At the r²SCAN on r²SCAN+rVV10 geometries level, a surface Zn atom (bonded to 4 O; 1.2 Å below the adsorbate-free surface's top heavy atom) beside intact adsorbed pyridine on hydroxylated wurtzite ZnO(0001), with 5.6 bridging OH per nm² (coverage 0.92 per nm²) (remark: the slab has an unscreened polarization field; a bond of the surface opens) shows a ground-state QTAIM charge of Zn of 1.31 e and a final-state Bader charge of Zn, including the core-hole charge of 1.88 e.